aqueous [TeCl4(H2O)2], octahedral, singlet | B3LYP-D4/C-PCM with no outer waters | shortest bond length from Te to Cl 2.417 Å | longest bond length from Te to Cl 2.571 Å | shortest bond length from Te to water 2.572 Å | longest bond length from Te to water 2.590 Å